Crystal	Space group	Case	Functional	Remark	Result
melt-quenched amorphous InGaZnO4 (quench rate 270 K/ps)	-	In atom (bonded to 5 O; 2.72 Å from the defect) at interstitial H (charge +1; as a hydroxyl; nearest metals Zn at 2.6 Å, In at 2.6 Å, In at 2.7 Å, Zn at 2.9 Å and Ga at 3.2 Å)	HSE06 on r²SCAN geometries	such values missed their lab check, which had only other elements; a learned potential made the glass; includes a lasting rearrangement of the glass	quadrupole coupling C_Q of ¹¹⁵In 221 MHz
GaN	P63mc	Sn on Ga's site at the perfect basal screw dislocation, Burgers vector 1/3⟨11-20⟩, line along ⟨11-20⟩, core structure: shuffle set, in the middle of a six-membered ring, one defect per 12.7 Å of line	dielectric-dependent r²SCAN hybrid on r²SCAN geometries	the same calculation in r2SCAN missed its lab check in Si	binding energy to the dislocation (positive if they attract, charge +1) 0.55 eV
non-crystalline In–Ga–Zn oxide with [In]:[Ga]:[Zn] = 10:1:1	-	O atom (bonded to 2 In and 1 Ga; 2.40 Å from the defect) at an O vacancy holding one H (charge -1; as H on metal; the missing O was bonded to 3 In; nearest metals In at 1.8 Å, In at 2.2 Å, In at 2.2 Å, In at 2.9 Å and In at 3.6 Å)	HSE06 on r²SCAN geometries	such values missed their lab check; a learned potential made the glass; it may ionize in a larger cell; metals trap two of the electrons, and in HSE06 such forms are almost never as stable as charge +1	quadrupole coupling C_Q of ¹⁷O 3.68 MHz
m-HfO2	-	substitutional tin impurity at the hafnium site neighboring a substitutional titanium impurity at the hafnium site, charge -1, spin 1/2, about C1 symmetry, nucleus: O with 3 Hf at 2.11 to 2.22 Å and 1 Ti at 2.19 Å, 2.19 Å from the atom with the most spin	HSE06	-	isotropic ¹⁷O hyperfine coupling a 1.41 MHz; axial ¹⁷O hyperfine coupling b (A∥ = a + 2b) -1.73 MHz; net spin on the atom (in its Voronoi cell) 0.012 electrons
non-crystalline In–Ga–Zn oxide with [In]:[Ga]:[Zn] = 2:3:1	-	O atom (neighbours Ga at 1.89 Å (which has 4 O), Ga at 1.92 Å (4 O), Zn at 2.10 Å (4 O); 1.84 Å from the defect) at an O vacancy holding one H (charge +1; as H on metal; the missing O was bonded to 2 Ga and 1 Zn; nearest metals Ga at 1.7 Å, Zn at 2.2 Å, Ga at 2.2 Å, Zn at 2.8 Å and Ga at 3.2 Å)	LAK ΔSCF on r²SCAN geometries	not checked against measurements; a learned potential made the glass; includes a lasting rearrangement of the glass; without the cell's charged background, about 0.2 eV higher per unit of positive charge	core-level O 1s binding-energy shift (relative to its element's mean in the defect-free film) 0.88 eV
the transition state of the gas-phase protolysis SiHCl2NH2 + NH3 → SiHCl(NH2)2 + HCl	-	singlet path	ωB97X-D3(BJ)	-	magnitude of the imaginary frequency 180 cm-1; total Hirshfeld charge on the first reactant's atoms -0.26 e
periclase (MgO)	-	substitutional sodium impurity at the magnesium site neighboring a hydrogen interstitial, charge -1, spin 1/2, about C3v symmetry, nucleus: O with 1 H at 1.95 Å, 5 Mg at 1.98 to 2.17 Å and 1 Na at 2.30 Å, 1.95 Å from the atom with the most spin, mean of 3 alike	HSE06	this charge is never the stable one	net p spin on the atom (in its PAW sphere) 0.090 electrons
c-Si	-	bromine at a substitutional site, +2 charge state with 1 unpaired e⁻	PBEsol	from a small supercell, whose images affect the defect strongly	distance from Br to Si (the 3 nearest Si) 2.69 Å; stretching force constant between Br and Si (the 3 nearest Si) 0.0 eV/Å²; distance from Br to Si (the 4th nearest Si) 2.73 Å; stretching force constant between Br and Si (the 4th nearest Si) 0.2 eV/Å²
monoclinic ZrO2	-	substitutional hafnium impurity at the zirconium site neighboring a substitutional tantalum impurity at the zirconium site, charge 0, spin 1/2, about C1 symmetry, nucleus: Zr with 7 O at 2.05 to 2.29 Å, 3.44 Å from the atom with the most spin	PBEsol on HSE06 geometries	hardly checked against measurements for such a metal; the isotropic part is numerically unsure by about 3 MHz; the isotropic part lacks core polarization	isotropic ⁹¹Zr hyperfine coupling a -13.0 MHz
gaseous RhCl3	-	name: rhodium trichloride	G0W0@ωB97X-D3(BJ)//ωB97X-D3(BJ)	not checked against measurements; a ground state's spin is unsure	binding energy of occupied level 1 (counted from the highest, with levels of like energy grouped) 10.3 eV; binding energy of occupied level 2 (counted from the highest, with levels of like energy grouped) 10.5 eV; binding energy of occupied level 3 (counted from the highest, with levels of like energy grouped) 11.6 eV; binding energy of occupied level 4 (counted from the highest, with levels of like energy grouped) 12.2 eV; binding energy of occupied level 5 (counted from the highest, with levels of like energy grouped) 13.2 eV; binding energy of occupied level 6 (counted from the highest, with levels of like energy grouped) 13.9 eV
clean Ru(0001)	-	ordered monolayer of the carboxylic acid C7HF5O2 (R-COOH → RCOO* + ½ H2, R = pentafluorophenyl)	optB88-vdW on rev-vdW-DF2 geometries	not checked against measurements; a small difference, which magnifies errors	reaction energy per added molecule (on going from 2.65 to 3.17 per nm², negative if favourable) -2.8 eV; reaction energy per added molecule (on going from 3.17 to 3.97 per nm², negative if favourable) -2.6 eV
Cl_O defect in a-Ga-Zn-O (Ga/Zn = 2/1)	-	nearest neighbors of the original O atom: Ga (1.94 Å), Zn (1.97 Å), Zn (1.98 Å), Ga (2.13 Å)	HSE06	a learned potential made the glass; not checked against measurements; one site in one model	transition level below conduction band (+1/-1) -0.22 eV